{"compound": "(110)-oriented Co5V4Sb5 surface", "space_group": "I-4, no. 82", "system": "terminated by half a plane of Sb, with Co beneath", "method": "r2SCAN", "filled surface states above valence top [eV]": 0.28, "empty surface states below conduction bottom [eV]": 0.29, "tensile surface stress averaged over directions [N/m]": 1.6}
{"compound": "(011)-oriented TbLiO2 surface", "space_group": "Pnma, no. 62", "system": "O-terminated, with Li beneath", "method": "r2SCAN", "remark": "4f levels left out", "filled surface states above valence top [eV]": 0.51, "empty surface states below conduction bottom [eV]": 1.02, "tensile surface stress averaged over directions [N/m]": 0.6}
{"compound": "wadsleyite (dimagnesium silicate)", "space_group": "Imma, no. 74", "system": "(010) face, terminated by half a plane of Mg, with O beneath", "method": "r2SCAN", "filled surface states above valence top [eV]": 0.80, "empty surface states below conduction bottom [eV]": 1.35, "tensile surface stress averaged over directions [N/m]": -2.1}
{"compound": "piemontite (Ca2MnAl2Si3O13H)", "system": "(10-1) face, terminated by half a plane of Al, with O beneath", "method": "r2SCAN+U", "filled surface states above valence top [eV]": 0.34, "empty surface states below conduction bottom [eV]": 0.11, "tensile surface stress averaged over directions [N/m]": -0.4}
{"compound": "Ba6Mg7F26", "space_group": "Immm", "system": "(123) surface, ending in half a plane of F over F, 2 F, F, half a plane of F and MgF5", "method": "r2SCAN", "filled surface states above valence top [eV]": 0.56, "empty surface states below conduction bottom [eV]": 0.85, "tensile surface stress averaged over directions [N/m]": 0.3}
{"compound": "(001)-oriented barium triselenide surface", "space_group": "P-42_1m, no. 113", "system": "terminated by 2 Se, with Se beneath", "method": "r2SCAN+rVV10", "filled surface states above valence top [eV]": 0.39, "empty surface states below conduction bottom [eV]": 0.16, "tensile surface stress averaged over directions [N/m]": 0.9}
{"compound": "(112)-oriented CaFe2P4O14 surface", "space_group": "P-1, no. 2", "system": "O-terminated, with O and O beneath", "method": "r2SCAN+U", "filled surface states above valence top [eV]": 1.15, "empty surface states below conduction bottom [eV]": 0.28, "tensile surface stress averaged over directions [N/m]": 1.8}
{"compound": "BeAlSiO4(OH)", "space_group": "P21/c", "system": "(12-1) surface, ending in Be (out of BeO3) over 2 O, BeH, 3 O (out of BeO3) and O", "method": "r2SCAN", "filled surface states above valence top [eV]": 1.64, "empty surface states below conduction bottom [eV]": 1.02, "tensile surface stress averaged over directions [N/m]": 0.8}
{"compound": "(311)-oriented ZnLu2O4 surface", "space_group": "C2/m, no. 12", "system": "terminated by ZnO (out of ZnO4), with 3 O (out of ZnO4) and 2 Lu beneath", "method": "r2SCAN", "filled surface states above valence top [eV]": 0.22, "tensile surface stress averaged over directions [N/m]": 1.2}
{"compound": "(010)-oriented VMgBiO5 surface", "space_group": "P2_1/c, no. 14", "system": "O-terminated, with O beneath", "method": "r2SCAN", "filled surface states above valence top [eV]": 0.35, "empty surface states below conduction bottom [eV]": 0.21, "tensile surface stress averaged over directions [N/m]": -0.2}
{"compound": "(103)-oriented Th2N2Te surface", "space_group": "I4/mmm, no. 139", "system": "N-terminated, with Th2Te beneath", "method": "r2SCAN", "filled surface states above valence top [eV]": 0.37, "tensile surface stress averaged over directions [N/m]": 1.6}
{"compound": "(010)-oriented Y2Si4CN6 surface", "space_group": "P2_1/c, no. 14", "system": "Si-terminated, with 2 N beneath", "method": "r2SCAN", "filled surface states above valence top [eV]": 0.55, "empty surface states below conduction bottom [eV]": 0.52, "tensile surface stress averaged over directions [N/m]": 0.6}
{"compound": "(010)-oriented Ba2Si5N8 surface", "space_group": "Pmn2_1, no. 31", "system": "Si-terminated, with 2 N beneath", "method": "r2SCAN", "filled surface states above valence top [eV]": 0.39, "empty surface states below conduction bottom [eV]": 1.38, "tensile surface stress averaged over directions [N/m]": 2.5}
{"compound": "Mg3CdO4", "space_group": "Pmn21", "system": "(110) surface, ending in CdO over MgO", "method": "r2SCAN", "filled surface states above valence top [eV]": 0.35, "tensile surface stress averaged over directions [N/m]": -0.5}
{"compound": "(10-11)-oriented aluminium phosphite surface", "space_group": "P6_3/m, no. 176", "system": "H-terminated, with O and AlPO beneath", "method": "r2SCAN", "filled surface states above valence top [eV]": 0.32, "tensile surface stress averaged over directions [N/m]": 0.6}
{"compound": "(101)-oriented NiMg4O5 surface", "space_group": "C2/m, no. 12", "system": "NiMg4O5-terminated, with NiMg4O5 beneath", "method": "r2SCAN+U", "filled surface states above valence top [eV]": 0.20, "empty surface states below conduction bottom [eV]": 0.73, "tensile surface stress averaged over directions [N/m]": 3.5}
{"compound": "(010)-oriented RuBaO4 surface", "space_group": "P2_1/c, no. 14", "system": "terminated by half a plane of O, with O, BaRuO, O, O, BaRuO, O, 2 O and O beneath", "method": "r2SCAN", "filled surface states above valence top [eV]": 0.15, "tensile surface stress averaged over directions [N/m]": 0.6}
{"compound": "(0001)-oriented AgYTeS surface", "space_group": "R-3m, no. 166", "system": "Ag-terminated, with Te beneath", "method": "r2SCAN+rVV10", "filled surface states above valence top [eV]": 0.41, "tensile surface stress averaged over directions [N/m]": -1.7}
{"compound": "(013)-oriented CrAlMgO4 surface", "space_group": "Imma, no. 74", "system": "terminated by half a plane of Cr, with 2 O beneath", "method": "r2SCAN+U", "filled surface states above valence top [eV]": 1.28, "empty surface states below conduction bottom [eV]": 1.36, "tensile surface stress averaged over directions [N/m]": 0.9}
{"compound": "double perovskite Ba2MnWO6", "space_group": "Fm-3m", "system": "(110) surface, ending in 2 O over Ba2MnWO2", "method": "r2SCAN+U", "filled surface states above valence top [eV]": 0.44, "tensile surface stress averaged over directions [N/m]": 0.9}
{"compound": "(001)-oriented NbSr2Li3N4 surface", "space_group": "Pnnm, no. 58", "system": "terminated by 2 Li (out of Li2SrN2), with SrN2 (out of Li2SrN2) and Li2Sr2Nb2N4 beneath", "method": "r2SCAN", "filled surface states above valence top [eV]": 0.38, "empty surface states below conduction bottom [eV]": 1.72, "tensile surface stress averaged over directions [N/m]": 0.4}
{"compound": "(001)-oriented β-K2SO4-type dibarium silicate surface", "system": "Ba-terminated, with 2 O beneath", "method": "r2SCAN", "filled surface states above valence top [eV]": 0.26, "tensile surface stress averaged over directions [N/m]": 0.7}
{"compound": "(101)-oriented ZnErAsO surface", "space_group": "P4/nmm, no. 129", "system": "Er-terminated, with ZnO beneath", "method": "r2SCAN", "remark": "4f levels left out", "filled surface states above valence top [eV]": 0.19, "tensile surface stress averaged over directions [N/m]": 0.6}
{"compound": "(10-1)-oriented lanthanum zinc pentaborate surface", "space_group": "P2_1/c, no. 14", "system": "O-terminated, with O, B (out of BO2), 2 O (out of BO2), O, B, BO, Zn, B and LaO3 beneath", "method": "r2SCAN", "filled surface states above valence top [eV]": 0.70, "empty surface states below conduction bottom [eV]": 0.37, "tensile surface stress averaged over directions [N/m]": 0.4}